Computed values

With r²SCAN+rVV10, we obtain for WOCl4 adsorbed on bare Ru(0001) (coverage 0.99 per nm², reacted: split into WOCl3 (on Ru) and Cl (on Ru), 1 W-Cl bond opened) (remark: this method missed its lab check) an E_ads for reactive adsorption from the gas phase (negative if exothermic) of -5.12 eV.